DFT (LDA) predicts that HfO2:Y (Pca2₁, 6.25% cation-site substitution, 1.56% of O sites vacant for charge balance) (epitaxially strained to the (111) plane of the polar phase at -3% biaxial strain, in its own lowest-energy orientation, single Hf30Y2O63 SQS) (remark: not checked against measurements) has a total energy difference with respect to the Pca2_1 ferroelectric film of -1.7 meV per formula unit.